{"compound": "low-density amorphous InGaZnO4 (5.53 g/cm³)", "system": "O atom (neighbours Zn at 1.96 Å (which has 4 O), Zn at 2.09 Å (4 O), In at 2.11 Å (5 O), In at 2.30 Å (5 O)), non-defective cell, melt-quench realization 7", "method": "HSE06 ΔSCF on r2SCAN geometries", "remark": "not checked against measurements; a learned potential made the glass", "oxygen 1s core-level binding energy minus its mean value in the film without defects [eV]": 0.32}
{"compound": "α-quartz SiO2", "space_group": "P3_221", "system": "(S_O + Al_Si) complex, charge +1, atom: O with 1 Si at 1.73 Å, 1 S at 1.79 Å and 1 Al at 1.87 Å, 1.2 Å from the defect", "method": "HSE06 ΔSCF on r2SCAN geometries", "remark": "such values missed their lab check", "O 1s core-level shift (CLS) referenced to the ideal bulk crystal [eV]": 2.37}
{"compound": "amorphous HfO2/amorphous InGaZnO4 heterostructure", "system": "O atom (bonded to 1 Ga at 1.86 Å and 2 Hf at 2.02 to 2.13 Å; 0.7 Å into the amorphous HfO2 from the interface) in a stack", "method": "HSE06 ΔSCF", "remark": "atoms' shifts narrowly missed their lab check; one small model of the interface; the band offset between the layers probably has the wrong sign", "O 1s chemical shift from the average binding energy in the bulk-like region of the amorphous InGaZnO4 [eV]": 0.32}
{"compound": "orthorhombic Hf0.5Zr0.5O2 capacitor with W(001) electrodes and 6.0 excess oxygen atoms per nm²", "system": "O atom (bonded to 1 Al at 1.82 Å, 1 W at 2.13 Å and 1 Zr at 2.18 Å; bonded to the added Al; 2.0 Å into the orthorhombic Hf0.5Zr0.5O2 from the electrode's outer plane that the polarization points towards) at Al on Zr's site (3.1 Å into the orthorhombic Hf0.5Zr0.5O2 from the electrode's outer plane that the polarization points towards) in a stack", "method": "LAK ΔSCF on r2SCAN geometries", "remark": "atoms' shifts narrowly missed their lab check; one small model of the interface; the stack has a lower, rebuilt form", "O 1s core-level shift relative to the same atom in the defect-free structure [eV]": -0.13}
{"compound": "wurtzite ZnO", "space_group": "P63mc", "system": "Cu on Zn's site next to Sn on Zn's site, charge +1, atom: O with 1 Sn at 1.95 Å, 2 Zn at 2.01 Å and 1 Cu at 2.31 Å, 2.0 Å from the defect", "method": "HSE06 ΔSCF on r2SCAN geometries", "remark": "such values missed their lab check", "O 1s core-level shift (CLS) referenced to the ideal bulk crystal [eV]": 0.97}
{"compound": "amorphous HfO2/amorphous In3GaZn2O8 heterostructure", "system": "O atom (bonded to 1 Zn at 2.05 Å and 3 In at 2.05 to 2.13 Å; 3.8 Å into the amorphous In3GaZn2O8 from the interface) in a stack", "method": "HSE06 ΔSCF", "remark": "atoms' shifts narrowly missed their lab check; one small model of the interface", "O 1s chemical shift from the average binding energy in the bulk-like region of the amorphous In3GaZn2O8 [eV]": -0.48}
{"compound": "simulation model 2 of a non-crystalline SiO2 layer over non-crystalline InGaZnO4", "system": "O atom (bonded to 1 H at 0.99 Å, 1 Zn at 1.94 Å and 2 In at 2.15 to 2.35 Å; bonded to the added H; 4.8 Å into the amorphous InGaZnO4 from the interface) at Mg on Ga's site with added H (charge 0; 4.3 Å into the amorphous InGaZnO4 from the interface) in a stack", "method": "PBEsol ΔSCF on HSE06 geometries", "remark": "atoms' shifts narrowly missed their lab check; one small model of the interface", "O 1s core-level shift relative to the same atom in the defect-free structure [eV]": 1.94, "O 1s initial-state shift referenced to the same atom without the defect [eV]": 1.42, "O 1s chemical shift due to final-state effects, relative to the same atom in the defect-free system [eV]": 0.52}
{"compound": "am-In2O3", "system": "O atom (neighbours In at 2.07 Å (which has 4 O), In at 2.11 Å (5 O), In at 2.16 Å (6 O); 2.58 Å from the defect) at an O vacancy (charge 0; the missing O was bonded to 3 In; nearest metals In at 1.7 Å, In at 2.1 Å, In at 2.3 Å, In at 3.3 Å and In at 4.0 Å)", "method": "LAK ΔSCF on r2SCAN geometries", "remark": "not checked against measurements; a learned potential made the glass; the structure isn't a minimum in HSE06; it may ionize in a larger cell", "oxygen 1s core-level binding energy minus its mean value in the film without defects [eV]": -0.18}